Q: What does PET-OMat-S (machine-learned potential) give for Cu substituting for Zn (site 1 of 2) in Zn2SnSiAs4 [I-4] (1 in 8)?
A: The substitution energy is 0.68 eV.

Task: estimate the HSE06 result for Ga₂Al₅BAs₈ [Fmm2, no. 42].
Answer: computed widest gap near the Fermi level 1.832 eV and computed gap between filled and empty levels 1.832 eV

Q: What does HSEsol give for the Mg₄Pt₂Ag(0001) surface [R3̄m, no. 166] (14.2 Å film)?
A: The work function is 3.25 eV.

Q: What does r²SCAN+D3(BJ) give for Bi at the Te position (site 3 of 3) in HfZr₂Se₃Te₃ [P3m1, no. 156] (1 in 12)?
A: The density of states within about 0.4 eV of the Fermi level is 0.243 states/eV per atom.

Q: What does SCAN+rVV10 give for a neutral Sr vacancy in SrLa₂P [Cm, no. 8] (36-atom cell)?
A: The density of states within about 0.4 eV of the Fermi level is 1.220 states/eV per atom.

Q: What does r2SCAN give for the Au₇In₆Sb₂(101̄0) surface [P3̄m1, no. 164] (7.9 Å film)?
A: The computed band gap is 0.00 eV.

Q: What does r²SCAN+D3(BJ) give for the Ca₂W₂N₅(001) surface [C2/m, no. 12] (17.1 Å film)?
A: The density of states within about 0.2 eV of the Fermi level is 0.274 states/eV per atom.

Task: estimate the PBEsol+U result for Pt at the Zn position in ilmenite-type zinc metagermanate [R3̄, no. 148] (1 in 8).
Answer: net spin moment of the cell 1.999 μB and largest spin moment on one atom 1.305 μB

Task: estimate the HSE06 result for the (100) surface of PdF4 [Fdd2] (6.9 Å film).
Answer: ionization potential 10.34 eV

Task: estimate the HSE06 result for the Ti₂PtAgAl₂(112̄0) surface [P6̄m2, no. 187] (4.4 Å film) (remark: doubtful: it includes the strain energy of another functional's geometry).
Answer: surface energy 1.67 J/m²

Q: What does r2SCAN give for the TaPt₂(001) surface [I4/mmm, no. 139] (8.4 Å film)?
A: The surface energy is 2.46 J/m².

Task: estimate the HSE12s result for the (110) surface of MgAgP [F-43m] (4.3 Å film) (remark: doubtful: it includes the strain energy of another functional's geometry).
Answer: surface energy 0.65 J/m²

Q: What does HSE06 give for neutral Y on the Rh site (site 2 of 3) in Y₄Rh₃Bi₈ [P4̄m2, no. 115] (30-atom cell, from the pure elements) (remark: doubtful: it includes the strain energy of another functional's geometry)?
A: The defect formation energy is 0.93 eV.

Q: What does HSE03 give for the Fe₂Co₂Al₇(010) surface [C2/m, no. 12] (11.1 Å film)?
A: The net moment is 0.63 μB per atom.

Q: What does HSE06 give for RhIn₂ [I4/mcm, no. 140]?
A: The computed band gap is 0.00 eV.

Task: estimate the r2SCAN result for a 2D slab of O3-cobalt(IV) oxide (1 layer).
Answer: net moment 0.33 μB per atom

Task: estimate the LDA result for Bi at the Hf position (next to 6 Se) in a sheet of Hf₃Zr₂S₄Se₆ (1 in 6).
Answer: work function 6.25 eV

Task: estimate the LDA result for the Al₄AsSb₃(112̄0) surface [P3m1, no. 156] (8.5 Å film).
Answer: ionization potential 5.17 eV

Task: estimate the LDA result for Ni at the vanadium position in wakefieldite (yttrium vanadate) (1 in 8) (remark: doubtful: it includes the strain energy of another functional's geometry).
Answer: substitution energy 9.61 eV

Task: estimate the HSE06 result for a 2D slab of YFeF₆ [C2/m, no. 12] (1 layer).
Answer: largest spin moment on one atom 4.273 μB

Task: estimate the HSE03 result for a neutral Fe vacancy (site 1 of 3) in Sr4Fe3IrSi4 [P-4m2] (24-atom cell).
Answer: density of states within about 0.4 eV of the Fermi level 0.571 states/eV per atom

Q: What does r²SCAN+D3(BJ)-ATM give for S at the O position (site 7 of 8) in CaLa₃Ti₄O₁₂ [Pm, no. 6] (1 in 24)?
A: The density of states within about 0.4 eV of the Fermi level is 0.389 states/eV per atom.

Task: estimate the HSE06+D3(BJ) result for Ta at the Nb position (site 2 of 2) in SnNb₂MoS₈ [P3m1, no. 156] (1 in 6).
Answer: largest spin moment on one atom 0.696 μB

Task: estimate the MS0 result for the (100) surface of FrCuO [Cmcm] (12.2 Å film).
Answer: computed band gap 1.04 eV

Q: What does r²SCAN+D3(BJ)-ATM give for Sb substituting for Si (site 2 of 2) in Ti2Si2MoC5 [R3m] (1 in 8)?
A: The substitution energy is 2.48 eV.

Task: estimate the r2SCAN result for the (100) surface of Au2Ag [Cmcm] (6.1 Å film) (remark: doubtful).
Answer: density of states within about 0.2 eV of the Fermi level 0.310 states/eV per atom

Q: What does LDA (VWN) give for neutral H at an interstitial site in TiCo₂Al₂ [I4/mmm, no. 139] (25-atom cell)?
A: The density of states within about 0.4 eV of the Fermi level is 0.974 states/eV per atom, the spin polarisation near the Fermi level is -32.53 % and the largest spin moment on one atom is 1.302 μB.

Task: estimate the r2SCAN result for a neutral As vacancy (site 1 of 4) in Ga6AlP3As4 [Cm] (42-atom cell).
Answer: mean outward shift of the defect site's first shell of neighbours -0.245 Å and largest shift of a host atom 0.389 Å

Task: estimate the LDA result for Ni₂As [Fm3̄m, no. 225].
Answer: density of states within about 0.2 eV of the Fermi level 0.875 states/eV per atom and mean Fermi velocity 4.308 10⁵ m/s

Task: estimate the r2SCAN result for Ac₂Cd₂AsPO₂ [Imma, no. 74].
Answer: energy of formation -2.02 eV per atom

Q: What does v2-sregTM give for neutral As on the Ga site (next to 1 As and 3 Sb) in In₃Ga₃AsSb₅ [Cm, no. 8] (36-atom cell)?
A: The density of states within about 0.4 eV of the Fermi level is 0.103 states/eV per atom.

Q: What does PBEsol give for Y at the Zr position (11-fold site) in Zr₄Sn [Imma, no. 74] (6.25% Y)?
A: The density of states within about 0.4 eV of the Fermi level is 1.138 states/eV per atom.